Crystal & Case & Functional & Remark & Defect transition level (+2/0) above E$_{V}$ of Si$_{0.75}$Ge$_{0.25}$ [eV] & Defect transition level (+1/0) above E$_{V}$ of Si$_{0.75}$Ge$_{0.25}$ [eV] \\
\hline
O vacancy with added 2 F near the interface of SiO2 on Si0.75Ge0.25(001) strained to Si & at a depth of 0.3 Å in the Si$_{0.75}$Ge$_{0.25}$ from interface 1 & HISS & one site in one model; one charge is only metastable; includes a wider rearrangement of the stack; the same calculation in HSE06 missed its lab check & -0.61 & -1.28 \\